Simulation summary

According to DFT-PBE, orthorhombic TiSi (Cmmm) ((100)-plane biaxial strain: -1.2%) has a volume of 14.5 Å³ per atom.
According to r2SCAN+rVV10, orthorhombic TaNbN$_{2}$ (Pmmn) (external pressure of 5 GPa) has a volume of 10.5 Å³ per atom.
At the DFT-PBEsol level, orthorhombic ScAlPAs (Pmn2$_{1}$) (fixed InAlPAs cell) shows a theoretical E$_{g}$^dir of 1.540 eV.
According to PET-MAD-S 1.6 (machine-learned potential), tetragonal BaCaTi$_{2}$O$_{6}$ (P4/mmm) ((001)-plane biaxial strain: +3%) has a strain-induced change in total energy of 22.92 meV per atom and an average in-plane normal stress (+ tensile, − compressive) of 9.539 GPa.
According to DFT-PBE, monoclinic WGeSi (Pm) ((001)-plane biaxial strain: -2%) has a DOS within ~0.4 eV of E$_{F}$ of 0.196 states/eV per atom, a strain-induced change in total energy of 18.60 meV per atom and an average in-plane normal stress (+ tensile, − compressive) of -10.47 GPa.
At the PET-MAD-S 1.6 (machine-learned potential) level, cubic RuSi (P2$_{1}$3) (fixed CoSi cell) shows a minimum optical phonon frequency ω$_{min}$ at the Γ point (imaginary modes negative) of 210.1 1/cm.
According to DFT-PBE, hexagonal Bi$_{2}$InGaO$_{6}$ (P$\bar{6}$m2) (remark: doubtful: it includes the strain energy of another functional's geometry) has a formation energy per atom of -1.34 eV per atom.
At the GLLB-SC level, tetragonal Zn$_{2}$SSe (P$\bar{4}$m2) shows a theoretical E$_{g}$^dir of 2.628 eV.
According to DFT-PBE, orthorhombic FeTaS$_{4}$ (Cmmm) ((001)-plane biaxial strain: +0.5%) has a unit-cell parameter a of 7.908 Å, a unit-cell edge length b of 8.205 Å, a cell parameter along the c axis of 3.407 Å, a D$_{calc}$ of 5.484 g/cm^3, a nearest-neighbor distance averaged over all atoms of 2.320 Å and a shortest S–neighbor distance in the first coordination shell of 2.245 Å.
According to HSE06@PBE, willemite-II Si$_{3}$N$_{4}$ (I$\bar{4}$3d) (+1.5% uniaxial strain parallel to [111]) has a theoretical VBM–CBM gap of 5.47 eV. In experiments on unstrained Si3N4 (amorphous), the band gap is 5.0 eV (298 K).
At the DFT-PBEsol level, La2MnFeO6 (P4/mmm) (at 5 GPa) (remark: doubtful) shows a maximum spin magnetic moment on a single atom of 2.584 μ_B.
According to DFT-PBE, orthorhombic VWC$_{2}$ (Pmm2) has a compression modulus of 322 GPa.
According to DFT (LDA), α-Sn (Fd-3m) (-1% biaxial strain in the (111) plane) has a unit-cell parameter a of 6.450 Å, a D$_{calc}$ of 5.879 g/cm^3, a nearest-neighbor distance averaged over all atoms of 2.790 Å, a shortest Sn–neighbor distance in the first coordination shell of 2.790 Å, a largest Sn–ligand distance in the first coordination shell of 2.801 Å and a relative change in the (111) interplanar spacing of 0.739 %. Experimentally, unstrained Sn (diamond, Fd-3m) has a = 6.504 Å. Experimentally, unstrained Sn (grey, diamond, Fd-3m) has a density of 5.75 g/cm³ (298 K).
According to DFT-PBEsol, Mn3TeO6 (R-3) (+1% uniaxial strain along [11-20], other dimensions held) has a total magnetic moment per atom of 1.50 Bohr magnetons per atom.
According to DFT-PBEsol, orthorhombic PbGeSiN$_{4}$ (I2$_{1}$2$_{1}$2$_{1}$) has an electron effective mass of 0.16 m₀.
At the HSE06@PBE level, a sheet of GeSb$_{2}$SeTe$_{3}$ (ε$_{biax}$ = +1.5% in plane) (remark: doubtful) shows an E$_{vac}$ − E$_{CBM}$ of 4.82 eV.